Computed values

[r2SCAN] NTi (space group Fm-3m), tensile axis ∥ [111], all other σij = 0: volume strain εV in tension at ε = 15% = 9.0 %
[transition-state theory on r2SCAN+rVV10] amorphous SiO2 with 4.1 OH per nm², dicobalt hexacarbonyl tert-butylacetylene adsorbed, 1.45 nm² cell, gas at 10 Pa (remark: not checked against measurements; one patch of a glass that a learned potential made; the slab has a lower form): base-10 logarithm of the equilibrium fractional coverage of the intact adsorbate at 250 °C, without reactions = -5.9